DFT results

At the ωB97M-V//ωB97X-D3(BJ) level, the gas-phase dissociative ionization e⁻ + InH(OEt) → In(OEt) + H⁺ + 2 e⁻ (remark: not checked against measurements) shows a thermodynamic energy threshold E_thr at 0 K of 14.36 eV.
According to LAK on r²SCAN geometries, an O atom (bonded to 2 Ga and 1 Zn at 1.81 to 2.00 Å) in a-In–Ga–Zn–O with cation ratio In:Ga:Zn = 1:2:1 (sample 1, generated by quenching, no defect introduced) (remark: such values missed their lab check; a learned potential made the glass) has a ¹⁷O C_Q of 5.61 MHz.
At the transition-state theory on optB88-vdW//r²SCAN+rVV10 level, the reaction [C6H5O3P]H* + MoCl5 → [C6H5O3P]MoCl4* + HCl at a full inhibitor layer of phenylphosphonic acid (bound by PhPO3H2 + OH* → PC6H6O3* + H2O; 3.4 per nm²) on amorphous SiO2 with 4.1 OH per nm² (1.45 nm² cell, gas at 10 Pa) (remark: not checked against measurements; from a constrained structure, not a true saddle; one patch of a glass that a learned potential made; the products lie above the transition state; the slab has a lower form; with estimated vibrations) shows an Arrhenius activation energy of the surface reaction starting from the adsorbed state at 400 °C of 0.49 eV, a log10 of the surface reaction rate constant relative to the adsorbed state, k in s⁻¹, T = 400 °C of 8.5 and a log10 of the reaction probability per impingement at T = 400 °C of -6.2.
At the transition-state theory on rev-vdW-DF2//r²SCAN+rVV10 level, the etch step (*N)2SnF2 + H2O(g) → (*N)SnF2(OH) + *NH (H2O breaking the Sn-N back bond; once the site has reacted with 1 HF; Sn in place of the reacting Si atom; the site also has a dative bond to *NH2) on β-Si3N4(0001) with NH2 and NH coverages of 6.0 and 6.0 nm⁻² (1.50 nm² slab model) (remark: r2SCAN+rVV10 missed its lab check on barriers; a higher saddle may lie on the way) shows a base-10 logarithm of the reaction rate in s⁻¹ per unoccupied site, starting from the gaseous reactant at 1 Torr and 25 °C of -8.8, a base-10 logarithm of the reaction rate in s⁻¹ per unoccupied site, starting from the gaseous reactant at 1 Torr and 250 °C of -4.5, a base-10 logarithm of the reaction rate in s⁻¹ per unoccupied site, starting from the gaseous reactant at 1 Torr and 600 °C of -2.0, a log10 of the rate constant in s⁻¹ for passage from the adsorbed state through the TS at 25 °C of -7.4, a log10 of the rate constant in s⁻¹ for passage from the adsorbed state through the TS at 250 °C of 0.7 and a log10 of the rate constant in s⁻¹ for passage from the adsorbed state through the TS at 600 °C of 4.9.
According to PBEsol ΔSCF on r²SCAN+rVV10 geometries, a Zr atom (in Cl3Zr; bonded to 3 Cl, and to 3 O of the surface) of the adsorbed product of the step O-H* + ZrCl4 → O-ZrCl3* + HCl on hydroxylated (-111) face of monoclinic-phase HfO2 bearing 2.3 terminal and 2.3 bridging OH groups per square nanometer (adsorbate coverage of 0.76 per nm²) (remark: its lab check passed, but had no case like this; its calibration, in a metal, may not carry over; the product may have lower forms; less sure for a transition metal in a compound) has a Zr 3d5/2 binding energy (referenced to the vacuum level of the adsorbate-free surface, calibrated to one measured line) of 186.80 eV.
At the r²SCAN+rVV10 level, polar orthorhombic (Pca21) ZrO2 with Al on 6.25% of the cation sites and Ta on 6.25% of the cation sites (stress-free, one quasi-random Zr28Al2Ta2O64 cell, uniform polarization reversal through the tetragonal structure) (remark: not checked against measurements) shows a ΔEsw (switching barrier) of 27.2 meV per formula unit, an energy of the polarization-reversed state with respect to the starting state, for a fixed dopant arrangement of 3.1 meV per formula unit and a switched charge density along c divided by two (Ps) of 47.5 μC/cm2.
At the r2SCAN level, the S_Co defect in CoSi2 in Fm-3m, cubic shows an Ω_rel (supercell size: 192 sites) of 9.2 Å³, a distance from the point-defect atom to the closest silicon atom of 2.52 Å and a Bader charge of the S defect atom of -1.40 e.
According to LDA, P42/nmc-phase Hf0.5Zr0.5O2 whose cation sites are 3.12% Sr and whose O sites are 1.56% vacant, the vacancies compensating the dopant (epitaxially strained to the (001) plane of the polar phase at -3% biaxial strain, in its own lowest-energy orientation, single Zr16Hf15SrO63 SQS) (remark: not checked against measurements) has a min(apc, bpc, cpc) of 4.853 Å, a median of the three pseudocubic lattice parameters of 5.051 Å and a longest pseudocubic axis of 5.163 Å.